Calculated properties

When PtTe2 (P-3m1) is calculated with r2SCAN+D4, the E_exf per unit area is 23.23 meV/Å^2.
We ran r2SCAN+D4 on GeAs2 (#55) and found that its E_exf per unit area is 18.9 meV/Å^2.
When Ni2MnTe3 (#11) is calculated with r2SCAN+rVV10, the E_exf per unit area is 26.0 meV/Å^2 and the exfoliation energy without dispersion correction is 7.7 meV/Å^2.
We ran r2SCAN+D4 on Ge4TeS3 (P-1) and found that its E_exf per unit area is 24.7 meV/Å^2, its depth of the highest occupied state below the vacuum level in an isolated layer is 5.047 eV, its net magnetic moment per unit area of a freestanding monolayer is 0 μB per nm², its theoretical minimum vertical gap of the isolated monolayer minus its band gap is 0.06 eV and its theoretical ΔEg (free-standing 1L − bulk) is 0.58 eV.
We ran r2SCAN+D4 on AuI (P42/ncm) and found that its E_exf per unit area is 13.4 meV/Å^2.
We ran r2SCAN+D4 on 1T-ZrTe2 (#164) and found that its E_exf per unit area is 16.1 meV/Å^2 and its exfoliation energy without dispersion correction is 6.01 meV/Å^2.
We ran r2SCAN+rVV10 on FeV2Se5 (Cmcm) and found that its E_exf per unit area is 19.6 meV/Å^2 and its exfoliation energy without dispersion correction is 2.93 meV/Å^2.
We ran r2SCAN+D4 on Ge3Te4 (#166) and found that its E_exf per unit area is 18.8 meV/Å^2.
When AgSb2Te4 (#166) is calculated with r2SCAN+rVV10, the E_exf per unit area is 22.5 meV/Å^2, the depth of the highest occupied state below the vacuum level in an isolated layer is 4.903 eV, the net magnetic moment per unit area of a freestanding monolayer is 0 μB per nm², the theoretical ΔEg (free-standing 1L − bulk) is 0.00 eV and the vacuum level difference across the freestanding monolayer is 0.00 eV.
When Sb3AsTe6 (#11) is calculated with r2SCAN+D4, the E_exf per unit area is 26.8 meV/Å^2.
We ran r2SCAN+rVV10 on ZrF4 (#139) and found that its E_exf per unit area is 40.6 meV/Å^2 and its exfoliation energy without dispersion correction is 26.78 meV/Å^2.
When AsSe (Pbcn) is calculated with r2SCAN+D4, the E_exf per unit area is 24.5 meV/Å^2 and the exfoliation energy without dispersion correction is 11.49 meV/Å^2.
When InBi (#129) is calculated with r2SCAN+rVV10, the E_exf per unit area is 33.3 meV/Å^2 and the exfoliation energy without dispersion correction is 16.76 meV/Å^2.
When MnTa2Te6 (#12) is calculated with r2SCAN+rVV10, the E_exf per unit area is 24.33 meV/Å^2.